First-principles data

When the gas-phase dissociative ionization e⁻ + Sc(NMe2)2(OH) → Sc(NMe2)(OH)⁺ + NMe2 + 2 e⁻ is calculated with PBE0-D3(BJ)//ωB97X-D3(BJ) (remark: not checked against measurements), the thermochemical onset at 0 K is 9.12 eV.